Calculated properties

With PET-OMat-S (machine-learned potential), we obtain for PbSnZnSe3 (P3m1) (remark: doubtful: it relaxed to a cell whose proportions differ from the given one's by over 8%; without LO-TO splitting) a highest phonon wavenumber at q = 0 (without LO–TO splitting) of 173 cm-1.